* hexagonal RhCo2 in P-6m2, no. 187, under uniaxial strain of -2% in the [0001] direction: PBE ⟨ε⊥⟩ 0.485 %
* cubic CsSrI3 in Pm-3m, no. 221: AM05 E_f -1.97 eV/atom
* Ni2PAs in P-6m2, +1% biaxial strain in the (0001) plane: LDA (remark: without LO-TO splitting) highest Γ-point phonon frequency 336 1/cm
* MoSe2, ultrathin sheet: HSE06@PBE electron affinity χ 3.50 eV
* trigonal CoHg5O6 in P3m1, no. 156: PBE volume 17.1 A^3/atom
* rhombohedral ordered Mg0.2Zn0.8O in R-3m, no. 166, under biaxial strain of -1.5% in the (0001) plane: MACE-MPA-0 (machine-learned potential) strain energy 4.800 meV per atom, mean biaxial stress (tension positive) -5.181 GPa
* TaNb3P4 in C2/m: PBE E_f -0.62 eV/atom
* trigonal KMgNiO6I in P312, no. 149: r2SCAN electron effective mass m* 0.70 m_e
* monoclinic RuPd2NiSi4 in Pm, no. 6, under uniaxial strain of +1.2% in the [100] direction: MACE-MPA-0 (machine-learned potential) volume 13.9 A^3/atom
* rhombohedral Sc3GaAl4O12 in R3, no. 146: SevenNet-l3i5 (machine-learned potential) volume 9.9 A^3/atom
* trigonal ordered AlTe0.25Se0.25S0.5 in P3m1, no. 156: r²SCAN+D4 hole eff. mass (directional harmonic avg.) 0.309 m_e
* rhombohedral Sn2Si2CGe3 in R3m, no. 160: SCAN E_f 0.53 eV/atom
* tetragonal CaOsO2S in P4/mmm, no. 123: PBE E_f -1.24 eV/atom
* ordered Mo0.75W0.25S2, ultrathin sheet, in-plane εxx = εyy = +3.2%: GFN1-xTB (tight binding) strain energy 21.40 meV per atom, mean in-plane stress (σxx + σyy)/2 (negative in compression) 3.290 N/m
* Cd2ZnCl6, ultrathin sheet, in-plane εxx = εyy = +3.6%: HSE06 ionisation energy 8.84 eV
* cubic CaSnO3 in Pm-3m, no. 221, cell parameters taken from CaTiO3: GW (G0W0 from PBEsol) calculated direct band gap 6.862 eV
* orthorhombic V4CN3 in Pmmm, no. 47: GFN1-xTB (tight binding) Voigt–Reuss–Hill shear modulus 83.16 GPa, VRH Young's modulus 216.2 GPa
* InGa2PAs2 in Imm2: PBEsol E_f -0.29 eV/atom
* monoclinic ordered Ga2Sb0.5P1.5As in Cm, no. 8: PET-OMAD-S (machine-learned potential) lowest ω_opt(Γ) (< 0 if imaginary) 37.35 1/cm
* monoclinic ordered Mg0.2Cd0.8S0.6Se0.4 in Cm, no. 8, cell parameters taken from MgPb4S3Se2: PBE mean NN distance 2.530 Å, first-shell ⟨d⟩ at the Cd site 3.052 Å
* cubic CoMgCr4O8 in F-43m, no. 216: PET-OMat-S (machine-learned potential) (remark: not the ground state) Voigt–Reuss–Hill shear modulus 80.55 GPa, VRH Young's modulus 208.3 GPa, elastic stiffness constant C11 248.2 GPa, elastic stiffness constant C12 127.3 GPa, elastic stiffness constant C44 97.66 GPa, Hill-averaged Poisson ratio 0.293
* rhombohedral Sr2Hg4CdIn in R-3m, no. 166: vdW-DF-cx volume 24.8 A^3/atom
* rhombohedral GaBSb2 in R3m, no. 160: r2SCAN (remark: doubtful) density of states within about 0.2 eV of the Fermi energy 0.025 states/eV per atom
* cubic Ti4Co7Ge6 in Im-3m, no. 229, P = 2 GPa: PBEsol (remark: doubtful) density of states within about 0.4 eV of the Fermi energy 0.613 states/eV per atom